Computed values

Calculations on orthorhombic Mo3CoBC2 (Cmcm, #63) with PBE yield a unit-cell edge length a of 3.081 angstrom, a unit cell dimension b of 8.475 angstrom and a unit-cell edge length c of 10.73 angstrom.
With optB88-vdW, we obtain for monoclinic ordered Si0.5Ge0.5 (Cm, #8) (+3% shear strain between [010] and [001]) a theoretical Eg (direct) of 0.918 eV.
Calculations on trigonal CdZn3S2Se2 (P3m1, #156) (-3.6% biaxial strain in the (0001) plane, other dimensions held) with WC yield a theoretical Eg (direct) of 0.694 eV.
Calculations on tetragonal Ba3Mn2O5F2 (I4/mmm, #139) with PBE+U yield a highest spin magnetic moment among all atomic sites of 3.980 Bohr magnetons.
Calculations on tetragonal ZrO2 (P42/nmc, #137) with PBEsol yield an ε(0) of 50.0. In experiments on ZrO2 (P42/nmc), the static permittivity is 26 (tetragonal, ceramic, 298 K, at 100 kHz).
With PBEsol, we obtain for orthorhombic V2O5 (Cmmm, #65) (on the lattice of Ta2O5) (remark: doubtful) a nearest-neighbor distance averaged over all atoms of 1.902 angstrom.
With LDA, we obtain for hexagonal WMoS2Te2 (P-6m2, #187) (+1.6% biaxial strain in the (10-10) plane, other dimensions held) a strain-induced change in total energy of 3.533 meV per atom and a mean in-plane stress σ∥ (positive = tensile) of 1.948 GPa.
With PBE, we obtain for a two-dimensional structure of In2Te3 (on the lattice of Sb2Te3) (remark: doubtful) a density of states N(E) averaged over approximately EF ± 0.2 eV of 0.393 states/eV per atom.